compound & symmetry & method & result \\
\hline
NaPbSCl & P4/mmm & r2SCAN & ρ_calc 4.85 g/cm3; energy relative to competing phases 91 meV/atom; energy of cohesion 3.33 eV per atom \\
KBeH3 & Pm-3m & r2SCAN & ρ_calc 1.83 g/cm3; energy relative to competing phases 276 meV/atom; energy of cohesion 2.37 eV per atom \\
AcGaO3 & R-3c & an optimally tuned hybrid (PBE-based) & tuned amount of Fock exchange in the short range 25.1 %; spread of the Wannier function used for tuning 1.41 Å² \\
α-SnSe & Pnma & r²SCAN+rVV10 & electron effective mass 0.16 m0 \\